Calculated properties

Formula  Case  Functional  Remark  Result
uncovered (111) face of iridium  C atom (in C6H14NSi; bonded to 3 H and C; one of 4 alike) of reacted SiH3(NiPr2) (split into C6H14NSi (on Ir) and 3 × H (on Ir)), coverage 0.98 per nm²  r2SCAN+rVV10  other products may be lower  bond length C-H 1.09 Å; bond length C-C 1.53 Å; height above the adsorbate-free surface's top heavy atom 4.3 Å
α-cristobalite SiO2(101) slab terminated by 2.4 Me3SiO and 2.4 OH groups per nm² of surface  C atom (in C3H6O2; bonded to 2 H and 2 C) of reacted EtCOOH (turned into C4H9O2 (with CH3 from the slab, on Si)), coverage 0.61 per nm²  r2SCAN+rVV10  one of several forms of this termination; other products may be lower  bond length C-H 1.09 Å; shortest bond length C-C 1.52 Å; longest bond length C-C 1.53 Å; height above the adsorbate-free surface's top heavy atom 0.1 Å